{"formula": "fluorinated α-Al2O3(0001), with 15.3 F per nm²", "case": "ligand transfer F* + HBr → Br* + HF, which hands Br to a top Al atom (originally bonded to 3 O and 3 F), 1.37 nm² cell", "xc": "r2SCAN+rVV10", "length of the newly formed Br-Al bond in the product [Å]": 2.34}
{"formula": "α-AlF3(01-12) with one added AlF3 unit", "case": "ligand transfer F* + BBr3 → Br* + BFBr2, which hands Br to the added Al atom (originally bonded to 5 F), 1.92 nm² cell", "xc": "r2SCAN+rVV10", "length of the newly formed Br-Al bond in the product [Å]": 2.22}